First-principles data

alpha-tin(II) oxide (P4/nmm, #129), C_O by r2SCAN+rVV10 => nearest-neighbour C–Sn distance, charge state -1 2.16 Å, off-centre displacement of the C atom at charge -1 0.02 Å, nearest-neighbour C–Sn distance, charge state -2 2.15 Å, off-centre displacement of the C atom at charge -2 0.01 Å